Calculated properties

Q: What does GGA-PBEsol give for the (10-10) face of AgCo (P-3m1, no. 164) (4.7 Å slab) (remark: doubtful: this method may have relaxed the cell to another structure than the given one)?
A: The work function is 4.76 eV.

Q: What does HSE give for the (101) face of PdCoZr4 (P4/mcc, no. 124) (8.3 Å slab)?
A: The work function is 3.45 eV.

Task: estimate the r²SCAN result for the (100) surface of HfTaSi (P4/nmm) (5.7 Å film).
Answer: work function 4.18 eV

Q: What does mBEEF give for the (11-20) face of SnNiSb2 (P3m1, no. 156) (6.1 Å slab)?
A: The work function is 4.74 eV.

Q: What does r2SCAN+SOC give for the (11-20) face of ordered RhZn2Ge0.5Si0.5 (P-6m2, no. 187) (10.2 Å slab)?
A: The work function is 4.76 eV.

Q: What does r²SCAN give for a (110)-oriented slab of Zn2TiMg (approximately 9 Å thick, with Ag on the outermost Mg sites) (remark: doubtful)?
A: The work function is 4.11 eV.

Q: What does MGGAC give for the (10-10) surface of SrIrZn2 (P63/mmc) (3.7 Å film)?
A: The work function is 3.95 eV.

Q: What does GGA-PBEsol give for an atomically thin sheet of Sn2Te2Se?
A: The work function is 4.84 eV.

Q: What does r²SCAN give for the (110) face of AgAuLa2Mg4 (Amm2, no. 38) (4.0 Å slab)?
A: The work function is 2.61 eV.

Task: estimate the r²SCAN result for the (0001) face of Al4Cu2Ag (R-3m, no. 166) (15.3 Å slab).
Answer: work function 3.97 eV

Q: What does HSE give for the (100) face of Pd2Pt5Mg (I4/mmm, no. 139) (5.8 Å slab)?
A: The work function is 5.15 eV.

Task: estimate the DFT-LDA result for the (001) face of Ga3La (C2/m, no. 12) (13.9 Å slab).
Answer: work function 4.05 eV